When GeSi3O8 (Pmmm) is calculated with GW (G₀W₀@PBE), the calculated VBM–CBM gap is 6.64 eV.
We ran PBE on Au$_4$CeSi$_2$ (Cmmm, #65) (+1.5% biaxial strain in the (100) plane) and found that its calculated VBM–CBM gap is 0.00 eV.